Calculated properties

Calculations on $\mathrm{C_{i}}$ in monoclinic O$_2$Zr (charge state +4) with r2SCAN meta-GGA (remark: such values missed their lab check) yield an initial-state ΔBE(O 1s) vs. defect-free crystal (single atom at r = 4.4 Å from defect center) of 0.99 eV and an initial-state ΔBE(O 1s) vs. defect-free crystal (single atom at r = 4.6 Å from defect center) of 0.93 eV. With r2SCAN meta-GGA, we obtain for Au on Si's site in alpha-quartz SiO2 in P3221 (charge -3) (remark: such values missed their lab check) an initial-state O 1s BE shift vs. pristine bulk (one atom at 2.0 Å from the defect center, lower-valued of 2 distinct environments there) of -4.17 eV, an O 1s BE shift vs. defect-free bulk in the initial-state approximation (single atom 2.0 Å from the defect centre, higher-valued of 2 environments at this distance) of -3.99 eV, an initial-state ΔBE(O 1s) vs. defect-free crystal (single atom at r = 2.5 Å from defect center) of -5.27 eV, an initial-state ΔBE(O 1s) vs. defect-free crystal (single atom at r = 2.6 Å from defect center) of -5.64 eV, an initial-state ΔBE(O 1s) vs. defect-free crystal (single atom at r = 3.0 Å from defect center) of -2.65 eV and an initial-state ΔBE(O 1s) vs. defect-free crystal (single atom at r = 3.1 Å from defect center) of -2.14 eV. Calculations on $\mathrm{v_{O}}$-$\mathrm{Cu_{Zn}}$ in wurtzite OZn (charge state -1) with r2SCAN meta-GGA (remark: such values missed their lab check) yield a mean initial-state O 1s binding energy shift of 3 atoms at 2.6 Å from the defect centre, relative to the pristine crystal of -0.75 eV, an initial-state ΔBE(O 1s) vs. defect-free crystal (single atom at r = 3.1 Å from defect center) of -0.51 eV, a mean initial-state O 1s binding energy shift of 4 atoms at 3.3 Å from the defect centre, relative to the pristine crystal of -0.45 eV, a mean initial-state O 1s binding energy shift of 2 atoms at 3.6 Å from the defect centre, relative to the pristine crystal of -0.40 eV and a mean initial-state O 1s binding energy shift of 2 atoms at 3.7 Å from the defect centre, relative to the pristine crystal of -0.37 eV. Calculations on $\mathrm{H_{i}}$-$\mathrm{v_{O}}$ in sinoite (N$_2$OSi$_2$) (charge state -1) with r2SCAN meta-GGA (remark: such values missed their lab check) yield an initial-state ΔBE(O 1s) vs. defect-free crystal (single atom at r = 3.3 Å from defect center) of -0.58 eV, an initial-state ΔBE(N 1s) vs. defect-free crystal (single atom at r = 3.4 Å from defect center) of -0.71 eV, an initial-state ΔBE(N 1s) vs. defect-free crystal (single atom at r = 3.6 Å from defect center) of -0.56 eV and an initial-state ΔBE(O 1s) vs. defect-free crystal (single atom at r = 4.1 Å from defect center) of -0.69 eV. With r2SCAN meta-GGA, we obtain for $\mathrm{H_{i}}$-$\mathrm{Mg_{Al}}$ in alpha-Al$_2$O$_3$ (charge state 0) (remark: such values missed their lab check) an initial-state ΔBE(O 1s) vs. defect-free crystal (single atom at r = 1.4 Å from defect center) of 1.80 eV, an initial-state ΔBE(O 1s) vs. defect-free crystal (single atom at r = 1.6 Å from defect center) of -0.13 eV, an initial-state O 1s BE shift vs. pristine bulk (one atom at 2.1 Å from the defect center, lower-valued of 2 distinct environments there) of -0.48 eV, an O 1s BE shift vs. defect-free bulk in the initial-state approximation (single atom 2.1 Å from the defect centre, higher-valued of 2 environments at this distance) of -0.33 eV, an initial-state ΔBE(O 1s) vs. defect-free crystal (single atom at r = 2.5 Å from defect center) of -0.34 eV and an initial-state ΔBE(O 1s) vs. defect-free crystal (single atom at r = 2.6 Å from defect center) of 0.06 eV. Calculations on Ti on Hf's site in monoclinic HfO2 in P21/c (charge 0) with r2SCAN meta-GGA (remark: such values missed their lab check) yield an initial-state O 1s BE shift vs. pristine bulk (one atom at 1.9 Å from the defect center, lower-valued of 2 distinct environments there) of 0.27 eV, an O 1s BE shift vs. defect-free bulk in the initial-state approximation (single atom 1.9 Å from the defect centre, higher-valued of 2 environments at this distance) of 0.42 eV, an initial-state ΔBE(O 1s) vs. defect-free crystal (single atom at r = 2.0 Å from defect center) of 0.19 eV, a mean initial-state O 1s binding energy shift of 2 atoms at 2.1 Å from the defect centre, relative to the pristine crystal of -0.04 eV, an initial-state O 1s BE shift vs. pristine bulk (one atom at 2.3 Å from the defect center, lower-valued of 2 distinct environments there) of -0.18 eV and an O 1s BE shift vs. defect-free bulk in the initial-state approximation (single atom 2.3 Å from the defect centre, higher-valued of 2 environments at this distance) of -0.11 eV. Calculations on $\mathrm{O_{i}}$ in ordered Hf$_{0.5}$Zr$_{0.5}$O$_2$ in Pc, #7 (polar orthorhombic, layer-by-layer Hf/Zr ordering on (001), defect charge 0, O site (nearest neighbors: 2 Zr at 2.04–2.16 Å, 1 Hf at 2.13 Å)) with r2SCAN meta-GGA (remark: such values missed their lab check) yield an initial-state ΔBE(O 1s) vs. defect-free crystal (single atom at r = 0.0 Å from defect center) of 2.04 eV, an initial-state ΔBE(O 1s) vs. defect-free crystal (single atom at r = 1.5 Å from defect center) of 2.37 eV, an average initial-state O 1s core-level shift (CLS, binding-energy scale) from pristine bulk for 2 atoms in the shell 2.5 Å from the defect center, lower in value of the shell's 2 environments of -0.12 eV, an O 1s BE shift vs. defect-free bulk in the initial-state approximation (single atom 2.5 Å from the defect centre, higher-valued of 2 environments at this distance) of -0.03 eV, an initial-state O 1s BE shift vs. pristine bulk (one atom at 2.7 Å from the defect center, lower-valued of 2 distinct environments there) of 0.02 eV and an O 1s BE shift vs. defect-free bulk in the initial-state approximation (single atom 2.7 Å from the defect centre, higher-valued of 2 environments at this distance) of 0.11 eV. With r2SCAN meta-GGA, we obtain for $\mathrm{Ta_{Sn}}$-$\mathrm{N_{O}}$ in rutile O$_2$Sn in P4$_2$/mnm, #136 (charge state 0) (remark: such values missed their lab check) a mean initial-state O 1s binding energy shift of 2 atoms at 3.9 Å from the defect centre, relative to the pristine crystal of -0.11 eV. With r2SCAN meta-GGA, we obtain for $\mathrm{O_{i}}$-$\mathrm{Al_{Ga}}$ in GaInO$_4$Zn in P2/m, #10 (ordered rows of gallium and zinc, defect charge +2) (remark: such values missed their lab check) an initial-state O 1s BE shift vs. pristine bulk (one atom at 1.2 Å from the defect center, lower-valued of 2 distinct environments there) of 3.51 eV, an O 1s BE shift vs. defect-free bulk in the initial-state approximation (single atom 1.2 Å from the defect centre, higher-valued of 2 environments at this distance) of 5.46 eV, an initial-state ΔBE(O 1s) vs. defect-free crystal (single atom at r = 1.3 Å from defect center) of 3.10 eV, an initial-state ΔBE(O 1s) vs. defect-free crystal (single atom at r = 2.2 Å from defect center) of 0.48 eV, an initial-state ΔBE(O 1s) vs. defect-free crystal (single atom at r = 2.5 Å from defect center) of 0.48 eV and an initial-state ΔBE(O 1s) vs. defect-free crystal (single atom at r = 2.8 Å from defect center) of 1.14 eV. With r2SCAN meta-GGA, we obtain for Sn on Y's site in cubic Y2O3 in Ia-3 (charge +1, on the Y site with 6 O at 2.28 Å) (remark: such values missed their lab check) a mean initial-state O 1s binding energy shift of 6 atoms at 2.1 Å from the defect centre, relative to the pristine crystal of 0.67 eV. With r2SCAN meta-GGA, we obtain for $\mathrm{F_{O}}$-$\mathrm{Al_{Ga}}$ in β-Ga$_2$O$_3$ (+1 charge state, on the gallium site coordinated by 6 O at 1.94 to 2.07 Å and the oxygen site coordinated by 3 Ga at 1.84 to 1.94 Å) (remark: such values missed their lab check) an initial-state O 1s BE shift vs. pristine bulk (one atom at 3.2 Å from the defect center, lower-valued of 2 distinct environments there) of 0.27 eV, an O 1s BE shift vs. defect-free bulk in the initial-state approximation (single atom 3.2 Å from the defect centre, higher-valued of 2 environments at this distance) of 0.47 eV, an initial-state ΔBE(O 1s) vs. defect-free crystal (single atom at r = 3.8 Å from defect center) of 0.55 eV and an initial-state ΔBE(O 1s) vs. defect-free crystal (single atom at r = 4.0 Å from defect center) of 0.47 eV. With r2SCAN meta-GGA, we obtain for Sn on In's site next to a vacancy of In in bixbyite In2O3 in Ia-3 (charge -2, on the In site with 6 O at 2.18 Å and the In site with 6 O at 2.13 to 2.23 Å) (remark: such values missed their lab check) an initial-state ΔBE(O 1s) vs. defect-free crystal (single atom at r = 3.6 Å from defect center) of -0.25 eV and a mean initial-state O 1s binding energy shift of 2 atoms at 3.9 Å from the defect centre, relative to the pristine crystal of -1.60 eV. With r2SCAN meta-GGA, we obtain for $\mathrm{Al_{Sc}}$ in cubic O$_3$Sc$_2$ in Ia$\bar{3}$, #206 (q = 0, Sc site (6 × O, 2.12 Å)) (remark: such values missed their lab check) a mean initial-state O 1s binding energy shift of 6 atoms at 2.0 Å from the defect centre, relative to the pristine crystal of -0.15 eV. Calculations on $\mathrm{v_{Be}}$ in wurtzite BeO in P6$_3$mc, #186 (charge state -2) with r2SCAN meta-GGA (remark: such values missed their lab check) yield an average initial-state O 1s core-level shift (CLS, binding-energy scale) from pristine bulk for 3 atoms in the shell 1.8 Å from the defect center, lower in value of the shell's 2 environments of -2.88 eV and an O 1s BE shift vs. defect-free bulk in the initial-state approximation (single atom 1.8 Å from the defect centre, higher-valued of 2 environments at this distance) of -2.79 eV. Calculations on $\mathrm{H_{i}}$-$\mathrm{H_{i}}$ in romarchite (OSn) (charge state +2) with r2SCAN meta-GGA (remark: such values missed their lab check) yield an initial-state ΔBE(O 1s) vs. defect-free crystal (single atom at r = 3.6 Å from defect center) of 0.34 eV, an initial-state ΔBE(O 1s) vs. defect-free crystal (single atom at r = 4.0 Å from defect center) of 0.61 eV and an initial-state ΔBE(O 1s) vs. defect-free crystal (single atom at r = 6.2 Å from defect center) of 0.50 eV. Calculations on $\mathrm{v_{Ti}}$-$\mathrm{v_{O}}$ in anatase O$_2$Ti in I4$_1$/amd, #141 (charge state -2) with r2SCAN meta-GGA (remark: such values missed their lab check; HSE06 may give another structure) yield an average initial-state O 1s core-level shift (CLS, binding-energy scale) from pristine bulk for 2 atoms in the shell 3.4 Å from the defect center, lower in value of the shell's 2 environments of -0.08 eV, an O 1s BE shift vs. defect-free bulk in the initial-state approximation (single atom 3.4 Å from the defect centre, higher-valued of 2 environments at this distance) of -0.03 eV and an initial-state ΔBE(O 1s) vs. defect-free crystal (single atom at r = 3.6 Å from defect center) of -0.08 eV.